ordered PbS₀.₁₂₅Se₀.₈₇₅ in No. 38, +2% [100] uniaxial strain
functional: optB88-vdW
calculated E_g: 0.37 eV

V₂ZrHfO₈ in No. 6
functional: r2SCAN
net spin moment: 0.17 μB/atom

TlGaBi2 in P-4m2
functional: MACE-MPA-0 (machine-learned potential)
remark: doubtful
bulk elastic modulus: 34 GPa

Ga₄Pt in No. 68
functional: r2SCAN
remark: doubtful: this method may have relaxed the cell to another structure than the given one
ΔH_f: -0.32 eV atom⁻¹

AlW₃C₂ in No. 194, at the lattice parameters of Ta₃AlC₂
functional: PBE
DOS within ~0.4 eV of E_F: 0.681 states/eV per atom

ordered Sn₀.₅Si₀.₅C in No. 156, ordered P3m1 structure with 38% unlike-atom pairs
functional: PBEsol
crystallographic density D_x: 5.431 g/cm3
mean nearest-neighbour distance: 1.962 angstrom
lattice parameter along the a axis: 3.319 angstrom
cell parameter along the c axis: 21.90 angstrom

B₂NP in No. 187
functional: HSE06
calculated minimum direct energy gap: 0.816 eV

Ni₃PtGe₂Si₂ in No. 6
functional: PBEsol
ΔH_f: -0.51 eV atom⁻¹

cubic perovskite CsCdF3 in Pm-3m
functional: PBEsol
remark: without LO-TO splitting
ω_max(Γ): 381 1/cm

MnZnMgO₄ in No. 74
functional: PBE+U
lattice parameter along the a axis: 5.922 angstrom
b lattice parameter: 5.940 angstrom
cell parameter along the c axis: 8.483 angstrom

InTe, freestanding sheet
functional: HSE06
ionization potential: 5.37 eV

Mg2PbSn2S5 in I4/mmm, +1% biaxial strain in the (001) plane
functional: PBE
volume per atom: 23.4 Å³ per atom

MoZrHfN₃ in No. 44
functional: PBE
ΔH_f: -1.15 eV atom⁻¹

Ga₅N₂P₂As in No. 119
functional: PBEsol
crystallographic density D_x: 5.117 g/cm3
mean nearest-neighbour distance: 2.165 angstrom
lattice parameter along the a axis: 3.624 angstrom
cell parameter along the c axis: 25.37 angstrom
average distance from the Ga site to its first coordination shell: 2.183 angstrom

Ni₂PbO₃ in No. 65, at 2 GPa
functional: PBEsol
remark: doubtful
volume per atom: 13.0 Å³ per atom

AlScLa₂O₆ in No. 123
functional: PBE
ΔH_f: -3.28 eV atom⁻¹

Sn₃Au₃Si in No. 8
functional: r2SCAN+rVV10
remark: doubtful: it includes the strain energy of another functional's geometry
ΔH_f: -0.03 eV atom⁻¹

Pt₃Co₂Si₁₀ in No. 139
functional: r2SCAN
lattice parameter along the a axis: 3.860 angstrom
cell parameter along the c axis: 29.06 angstrom
crystallographic density D_x: 7.547 g/cm3
mean nearest-neighbour distance: 2.373 angstrom
minimum first-shell coordination distance d_min of Si: 2.313 angstrom
maximum distance from Si to its first-shell neighbors: 2.730 angstrom

Cr₂CuAgSe₄ in No. 8, +3% (001) biaxial strain, out-of-plane dimension fixed
functional: PBE
calculated E_g: 0.18 eV

ordered WS₁.₅Se₀.₅ in No. 156, +1% equibiaxial strain in (0001)
functional: PBE+D3(BJ)
remark: doubtful
ε_s: 12.3

Ga₂Zn₂Au in No. 37
functional: PBE
lattice parameter along the a axis: 5.153 angstrom
b lattice parameter: 12.09 angstrom
cell parameter along the c axis: 5.826 angstrom
crystallographic density D_x: 8.552 g/cm3
mean nearest-neighbour distance: 2.647 angstrom
minimum first-shell coordination distance d_min of Zn: 2.626 angstrom

hieratite (K₂SiF₆)
functional: SCAN
remark: doubtful
harmonic mean of the directional hole effective masses: 5.296 m₀

Hg₇S₄Se₃ in No. 160
functional: PBEsol
volume per atom: 27.0 Å³ per atom

Zn₃SeTe₂ in No. 44
functional: HSEsol
calculated E_g: 1.91 eV

Zn₂PbPSb in No. 99
functional: revTPSS
calculated E_g: 0.00 eV

ordered InSe₀.₂₅S₀.₇₅ in No. 1, +1.5% (001) biaxial strain, out-of-plane dimension fixed
functional: r2SCAN+D3(BJ)
harmonic mean of the directional hole effective masses: 0.414 m₀
ΔE vs. the undeformed cell: 2.623 meV per atom
average in-plane stress (σ_xx + σ_yy)/2 (tensile > 0): 1.166 GPa

CuAu-I ordered Ga₀.₅In₀.₅As in No. 115, +1% (001) biaxial strain, out-of-plane dimension fixed
functional: LDA
lowest zone-center optical phonon frequency (negative if imaginary): 57.99 1/cm

La3Os4Fe4B6 in Fmm2
functional: PBEsol
ΔH_f: -0.32 eV atom⁻¹

Ta₄CN₃ in No. 221
functional: AM05
DOS within ~0.2 eV of E_F: 0.426 states/eV per atom

ZrVSe4 in Pc, -0.8% biaxial strain in the (001) plane
functional: PBEsol
volume per atom: 21.1 Å³ per atom

NbTi₉ in No. 187, ε = +3% along [0001], all other strain components zero
functional: r2SCAN
mean nearest-neighbour distance: 2.909 angstrom
minimum first-shell coordination distance d_min of Nb: 2.928 angstrom
maximum distance from Nb to its first-shell neighbors: 3.035 angstrom

Ta3Si5 in P4/mmm
functional: PET-OMat-S (machine-learned potential)
remark: without LO-TO splitting
ω_max(Γ): 349 1/cm